HSE06 hybrid DFT predicts that TaSi (space group I41md) (remark: without LO-TO splitting) has an ω_max(Γ) of 392 1/cm.
MACE-MPA-0 (machine-learned potential) gives Ta2Ti3Mn (space group R-3m, no. 166) a Hill-averaged shear modulus GH of 60.76 GPa, a VRH Young's modulus of 162.7 GPa, an elastic tensor component C11 of 245.4 GPa, an elastic tensor component C12 of 95.56 GPa, an elastic tensor component C13 of 138.8 GPa and an elastic tensor component C33 of 299.4 GPa.
r2SCAN meta-GGA gives TaRu5Si4 (space group P4/mmm, no. 123) (+1.5% biaxial strain parallel to (110)) a strain perpendicular to the (110) plane of -1.570 %.
HSE06 hybrid DFT gives LuAuOSe (space group Cmme) a volume of 18.3 Å3/atom.
DFT (PBEsol) predicts that Pb2Ge3C (space group Cm, no. 8) has a volume of 23.8 Å3/atom.
HSE06 hybrid DFT predicts that Pt6CdAg3 (space group Pm, no. 6) ((010) in-plane biaxial strain of +2.25%, no out-of-plane cell relaxation) has a D(E) averaged from about 0.2 eV below to about 0.2 eV above EF of 0.434 states/eV per atom, a strain energy per atom of 19.64 meV atom⁻¹ and a mean in-plane normal stress in the tension-positive convention of 8.279 GPa.
DFT (PBEsol) predicts that CaWO4 (space group P2/c) (+0.8% biaxial strain in the (100) plane) has a strain energy per atom of 0.811 meV atom⁻¹ and a mean in-plane normal stress in the tension-positive convention of 1.266 GPa.
HISS predicts that K2InH5 (space group P4/mmm, no. 123) has an elastic tensor component C13 of 8.69 GPa, an elastic tensor component C33 of 60.12 GPa, an elastic tensor component C44 of 8.38 GPa, a ν_VRH of 0.257, a polycrystalline P-wave velocity of 3.664 km/s and a vt (polycrystal) of 2.097 km/s.
HSEsol+SOC predicts that Nb2Pd3 (space group Immm, no. 71) (uniaxial [010] strain of +3%, laterally clamped) has a theoretical band-gap energy of 0.00 eV.
DFT (PBEsol) predicts that ordered Ti0.5Zr0.5C (space group R-3m, no. 166) has a lowest zone-centre optic mode frequency (negative when imaginary) of 225.3 1/cm, a phonon contribution to the basal-plane electrical resistivity at 300 K of 16.50 micro-ohm cm, an e-ph resistivity at 300 K (I ∥ c) of 14.21 micro-ohm cm, an electron-phonon coupling constant λ of 0.195 and an electron mean free path at 300 K of 19.32 nm.
HSE12 predicts that Mg2Pd3Sn (space group C2/m) has a D(E) averaged from about 0.4 eV below to about 0.4 eV above EF of 0.271 states/eV per atom.
PET-OMAD-S (machine-learned potential) gives LaAl4 (space group I4/mmm) a volume of 20.5 Å3/atom.
HSE06 hybrid DFT predicts that LaMnCoP2 (space group I-4m2, no. 119) has a bulk modulus B of 128 GPa.
As measured, unstrained MgTe (wurtzite, P63mc) has a density of 3.85 g/cm³. HSE06+D3 predicts that MgTe (magnesium telluride) (space group R-3m, no. 166) (+1% strain applied along the [11-20] axis) has a c lattice constant of 21.39 angstrom, a ρ of 3.821 g/cm^3, an average nearest-neighbor distance of 2.778 angstrom, a shortest bond length from Te to its first coordination sphere of 2.778 angstrom, a longest center-to-vertex distance in the Te coordination polyhedron of 2.880 angstrom and a strain averaged over the two transverse directions of -0.361 %.
HSE06 hybrid DFT predicts that Ta5Nb (space group P4/mmm, no. 123) has a volume of 18.1 Å3/atom.
optB88-vdW gives TiRu3RhAl3 (space group Amm2) a theoretical band-gap energy of 0.00 eV.